Calculated properties

* Ba4InO2 (Ima2): r2SCAN+rVV10 atomic volume 31 A^3/atom